Computed values

formula, space group, system, theory, remark, directionally averaged hole effective mass (harmonic mean) [m0]
monoclinic BiTaAl₂O₈, No. 3, -, DFT (PBEsol), doubtful, 2.413
tetragonal Zn₄GeSiO₈, No. 82, +4.5% uniaxial strain along [100], DFT (PBE), doubtful, 3.017
cubic perovskite cesium strontium fluoride, -, -, DFT-LDA, doubtful, 1.520
InSe, -, "sheet, +1% uniaxial strain along a shortest lattice vector", rSCAN, -, 0.634